crystal & symmetry & system & functional & remark & result & measured \\
\hline
tetragonal silver thallium iodide AgTlI2 & I4/mcm & +0.5% (001) biaxial strain & DFT-PBEsol & without LO-TO splitting & highest zone-center phonon 137 cm-1 & - \\
Sc2Ge2Te5 & P-3m1 & - & DFT (LDA) & - & hole mass (harmonic mean over directions) 0.740 m_e; shear modulus (Hill average) 24.96 GPa; Young's modulus (Hill average) 62.15 GPa; elastic constant C11 88.86 GPa; elastic constant C12 22.07 GPa & - \\
rhombohedral B6P & R-3m & (10-10) plane strained biaxially by +2%, remaining dimensions unchanged & DFT-PBEsol & - & mean distance to the nearest neighbour 1.784 Å; shortest distance from P to its first shell of neighbours 1.920 Å; longest distance from P to its first shell of neighbours 1.939 Å & - \\
orthorhombic Cs2Pb2Br3I3 & Cmmm & - & DFT-PBEsol & - & lattice constant a 12.21 Å; lattice constant b 12.60 Å; lattice constant c 5.836 Å; density 4.814 g/cm³; mean distance to the nearest neighbour 3.162 Å; shortest distance from Br to its first shell of neighbours 2.941 Å & - \\
monoclinic WAsI & Pm & -3% (001) biaxial strain & r²SCAN+rVV10 & - & density of states within about 0.4 eV of the Fermi level 0.461 states/eV per atom & - \\
monoclinic Cd3In2SiO8 & Cm & - & DFT-PBE & - & calculated band gap 0.40 eV & - \\
rhombohedral Hf2GeSn & R3m & - & DFT-PBEsol & - & density 10.44 g/cm³; mean distance to the nearest neighbour 2.754 Å; lattice constant a 3.594 Å; lattice constant c 23.38 Å; mean distance from the Hf site to its 4 nearest neighbours 2.902 Å & - \\
monoclinic PbSi3C2Ge2 & Pm & - & DFT-PBEsol & - & volume 17.0 Å³/atom & - \\
orthorhombic NaLiB2H8 & Amm2 & - & DFT-PBE & - & electron effective mass 0.93 m_e & - \\
V5SnN6 & C2/m & - & DFT-PBEsol & - & mean distance from the V site to its 6 nearest neighbours 2.101 Å & - \\
orthorhombic niobium tungsten molybdenum selenide NbW2MoSe8 & Imm2 & +2.25% (010) biaxial strain & PBE+D3(BJ) & doubtful & density of states within about 0.4 eV of the Fermi level 0.270 states/eV per atom & - \\
orthorhombic Hf3VCN3 & Amm2 & NSP calculation & optB88-vdW & - & calculated band gap 0.00 eV & - \\
orthorhombic hafnium titanium oxide Hf3TiO8 & Cmmm & - & DFT-PBE & doubtful: it includes the strain energy of another functional's geometry & formation energy -3.32 eV/atom & - \\
monoclinic lead palladium cobalt oxide PbPdCo2O4 & P2/m & under uniaxial strain of +1.5% in the [010] direction, other dimensions fixed & DFT-PBEsol & - & energy relative to the unstrained cell 2.358 meV/atom; uniaxial stress, positive in tension 4.643 GPa & - \\
β-Ge3N4 & P63/m & +1.2% (0001) biaxial strain & DFT-r2SCAN & doubtful & hole mass (harmonic mean over directions) 3.415 m_e & - \\
low quartz (SiO2) & - & -0.75% (0001) biaxial strain & PBE+D4 & - & electron effective mass 0.50 m_e & SiO2 (amorphous): electron mass = 0.5 m_e (film, tunnelling effective mass, thermally grown thin oxide, Fowler-Nordheim tunnelling) \\